Computed values

Bi2O2(SeO4) (space group Ccce), (110) surface, ending in O over Bi, from the bulk band edges; HSE06; electron affinity χ 3.83 eV
PbAl2O4 (space group Ama2), (010) surface, ending in half a plane of O over Pb, from the bulk band edges; HSE06; electron affinity χ 2.06 eV
Mn2VSbO6 (space group #14), (10-1) surface, half a layer of O termination above half a layer of O and O, from the bulk band edges; r2SCAN+U; electron affinity χ 4.55 eV
Y2CuO4 (space group Cmce), (111) surface, ending in O over 2 Cu, from the bulk band edges; HSE06; electron affinity χ 3.38 eV
CaCd2P2 (space group #164), (10-11) surface, Cd termination above P, from the bulk band edges; HSE06; electron affinity χ 2.65 eV
MgCdSi2As4 (space group #82), (001) surface, half a layer of CdSi termination above 2 As, from the bulk band edges; r2SCAN; electron affinity χ 3.37 eV
Cs3CoCl5 (space group I4/mcm), (110) surface, ending in half a plane of Cs2Cl2 over Cs, from the bulk band edges; r2SCAN+U+rVV10; electron affinity χ 2.68 eV
MgFeCrO4 (space group #74), (001) surface, half a layer of Mg termination above Cr2O4, from the bulk band edges; HSE06; electron affinity χ 3.12 eV
H-type La2Si2O7 (space group P-1), (010) surface, ending in half a plane of O over O, from the bulk band edges; HSE06; electron affinity χ 1.49 eV
Mg4Te3Se (space group #115), (100) surface, Mg2TeSe termination above Mg2Te2, from the bulk band edges; r2SCAN+rVV10; electron affinity χ 3.23 eV
FeAl3 (space group #136), (101) surface, Fe termination above Al, from the bulk band edges; HSE06; electron affinity χ 4.71 eV
Zr2N2S (space group P63/mmc), (10-12) surface, ending in Zr over N, from the bulk band edges; r2SCAN; electron affinity χ 2.57 eV
HgCd3Te4 (space group #115), (114) surface, HgCd3Te4 termination above HgCd3Te4, from the bulk band edges; HSE06; electron affinity χ 4.49 eV
Na3NbS4 (space group #43), (010) surface, S termination above S, S and Na, from the bulk band edges; HSE06; electron affinity χ 3.56 eV
Zn3InAlO6 (space group R3m), (11-20) surface, ending in Zn3InAlO6 over Zn3InAlO6, from the bulk band edges; HSE06; electron affinity χ 3.77 eV
Cs2GeSe3 (space group C2/m), (001) surface, ending in half a plane of Se over CsGe, from the bulk band edges; r2SCAN+rVV10; electron affinity χ 3.28 eV
Ba2AgTeO6 (space group #87), (101) surface, O termination above Ba, O and O, from the bulk band edges; r2SCAN; electron affinity χ 5.02 eV
Cu3VSeS3 (space group #160), (02-21) surface, V termination above 2 S, from the bulk band edges; r2SCAN; electron affinity χ 3.28 eV
MoO3 (space group #7), (10-1) surface, half a layer of O termination above O, from the bulk band edges; r2SCAN; electron affinity χ 5.90 eV; vs experiment: MoO3 (Pnma): electron affinity = 6.4 eV
La2MgRuO6 (space group #148), (0001) surface, half a layer of Mg termination above LaO3, from the bulk band edges; HSE06; electron affinity χ 1.91 eV
Nd2(C2O4)3·6H2O (space group #2), (001) surface, H termination above CO, from the bulk band edges; r2SCAN+rVV10 (remark: 4f levels left out); electron affinity χ 1.83 eV
Na3LiP2O7 (space group #20), (010) surface, Li termination above half a layer of Na and 2 O, from the bulk band edges; r2SCAN; electron affinity χ -0.21 eV
ZrVO4 (space group P2/c), (010) surface, ending in 2 O over Zr, from the bulk band edges; r2SCAN+U; electron affinity χ 5.05 eV
La2CuSbS5 (space group #46), (100) surface, half a layer of S termination above LaCu, from the bulk band edges; HSE06; electron affinity χ 4.25 eV